DFT results

AgZnGa6 in P4/mmm, fixed MgZnGa6 cell / r2SCAN+D3(BJ) / density of states within about 0.2 eV of the Fermi level 0.349 states/eV per atom
SrAu2Sn in R-3m / SevenNet-0 (machine-learned potential) / lowest optical phonon at the zone centre (negative if imaginary) 49.43 cm⁻¹
Ca2PtGaN in P4/mmm / r2SCAN+SOC / formation energy -0.60 eV/atom
V4InAlC2 in P-6m2 / r2SCAN / phonon-limited resistivity at 300 K 25.7 μΩ cm